When MnRu3Sn8 in P422 is calculated with mBEEF (remark: doubtful: it includes the strain energy of another functional's geometry), the mixing enthalpy with respect to I4/mcm MnSn2 and I4/mcm RuSn2 is -39.06 meV atom⁻¹.